GGA-PBEsol run on NiCu₂Al₃ (space group P4/mmm, #123) finished: volume = 12.5 Å³ per atom